Crystal & Space group & Case & Method & Average fractional linewidth Γ/ω at T = 300 K from the phonon BTE with PBEsol force constants [%] & Coherence fraction κ$_{C}$/κ$_{L}$ at 300 K (PBEsol, BTE) [%] \\
\hline
In$_{2}$CuPSe$_{2}$ & I-4m2, tetragonal & temperature: 300 & Boltzmann equation in PBEsol & 2.46 & 0.86 \\